First-principles data

When InSc₃O₂ (Pmmn) is calculated with r2SCAN, the mass density is 4.34 g/cm^3, the ΔE vs. competing phases is 74 meV/atom, the cohesive energy per atom is 5.66 eV per atom and the density of states at the Fermi energy is 0.32 per eV per atom.

We ran a hydrogen-like model (on r2SCAN's band mass) on a K interstitial defect (Kᵢ) in SnIn₄Se₄ (Pa3̄) (remark: a hydrogen-like estimate) and found that its donor depth below E_c is 0.01 eV.